DFT results

Calculations on BaSiN2 (space group No. 64) with PBEsol yield a lowest optical-branch frequency at the BZ center (negative for an imaginary mode) of 73.75 1/cm, a mean phonon thermal conductivity κph at a temperature of 300 K of 6.603 W m⁻¹ K⁻¹ and a directionally averaged lattice thermal conductivity at room temperature without isotope scattering of 6.641 W m⁻¹ K⁻¹.
Calculations on Ti5NbCN5 (space group No. 156) with r2SCAN+D3(BJ)-ATM yield a volume of 10 Å^3/atom.
Calculations on LiSn2I5 (space group No. 5) with r2SCAN (remark: without LO-TO splitting) yield a top zone-centre optical mode of 212 1/cm.
Calculations on ScIr2Pb (space group Fm-3m) with rMS-RPBEl yield a volume of 18 Å^3/atom.
Calculations on YHOSe (space group No. 11) with r2SCAN yield a calculated smallest direct gap of 3.182 eV.
With r2SCAN, we obtain for TiCuAl2 (space group No. 160) a ρ(300 K) of 21 μΩ-cm.
Calculations on Sc6YBiO12 (space group No. 148) with r2SCAN yield a calculated smallest direct gap of 3.195 eV.
With HISS, we obtain for NbCu (space group No. 194) a lowest optical-branch frequency at the BZ center (negative for an imaginary mode) of 137.4 1/cm.
With PET-OMAD-S (machine-learned potential), we obtain for SrRuIrAs2 (space group I-4m2) a bulk modulus B0 of 79 GPa.
With HSE06, we obtain for Ba3MgN2O (space group No. 123) a volume of 23 Å^3/atom.
With HSE06, we obtain for In2Al3N5 (space group No. 166) a calculated smallest direct gap of 3.623 eV.
With r2SCAN+D3(BJ), we obtain for ZnN6 (space group No. 14) ((001) in-plane biaxial strain of +2%, no out-of-plane cell relaxation) (remark: without LO-TO splitting) a top zone-centre optical mode of 2270 1/cm.
Calculations on FrNa2TaO4 (space group No. 121) with HISS yield an elastic stiffness constant C33 of 54.52 GPa, an elastic stiffness constant C44 of 15.02 GPa, a Poisson's ratio from the Hill-averaged bulk and shear moduli of 0.302, a longitudinal wave speed cL in a polycrystal of 3.390 km/s, an aggregate shear-wave velocity VS of 1.806 km/s and a Debye temperature derived from elastic moduli of 227.1 K.
With r2SCAN, we obtain for BeAu2 (space group I4/mmm) a phonon-limited basal-plane resistivity at room temperature of 8.422 μΩ-cm, a c-axis ρe-ph at room temperature of 8.399 μΩ-cm, an e-ph coupling constant of 0.525 and a conduction-electron mean free path at room temperature of 10.80 nm.
Calculations on ScZrRuCo (space group P4mm) (+2.4% biaxial strain in the (100) plane, other dimensions held) with PBEsol yield a density of states N(E) averaged over approximately EF ± 0.2 eV of 0.437 states/eV per atom, a mean carrier speed at the Fermi energy of 3.310 10⁵ m/s, an E(ε) − E(0) of 20.71 meV/atom and an average in-plane stress (tensile positive) of 8.269 GPa.
With r2SCAN, we obtain for NaLiSe (space group No. 166) a hole effective mass (harmonic mean over directions) of 0.733 m₀.
Calculations on MoRuAu (space group No. 107) with HSE06 yield a density of states N(E) averaged over approximately EF ± 0.2 eV of 0.710 states/eV per atom and a mean carrier speed at the Fermi energy of 3.224 10⁵ m/s.
Calculations on K2OsZnC6N6 (space group Fm-3m) with PBEsol yield an E_f of -0.1 eV atom⁻¹.
With r2SCAN+rVV10, we obtain for Ba8SiGe3O16 (space group No. 6) a volume of 16 Å^3/atom.
With r2SCAN, we obtain for LaLuO3 (lanthanum lutetium oxide) (space group No. 187) a hole effective mass (harmonic mean over directions) of 1.794 m₀.
Calculations on Ba3Y (space group No. 25) with PBEsol yield a volumetric mass density of 4.452 g/cc, an average nearest-neighbour interatomic distance of 3.950 Å, a unit cell dimension a of 3.980 Å, a lattice parameter b of 6.552 Å, a cell length c of 7.165 Å and a ⟨d⟩ from the Y site to its 12 NNs of 4.029 Å.
With r2SCAN, we obtain for Hf2SnSb3 (space group No. 115) ((100) in-plane biaxial strain of +2.25%, no out-of-plane cell relaxation) a density of states N(E) averaged over approximately EF ± 0.2 eV of 0.373 states/eV per atom, an E(ε) − E(0) of 15.87 meV/atom and an average in-plane stress (tensile positive) of 4.447 GPa.
Calculations on Mg2Al2S3Te2 (space group P-3m1) with LDA yield a volume of 23 Å^3/atom.
Calculations on HfTi2Ga (space group No. 47) with r2SCAN yield a density of states N(E) averaged over approximately EF ± 0.2 eV of 1.199 states/eV per atom, a mean carrier speed at the Fermi energy of 2.527 10⁵ m/s, a free-carrier plasma energy averaged over all directions of 4.240 eV and an orientationally averaged ρλ figure of merit of 9.504 10⁻¹⁶ Ω m².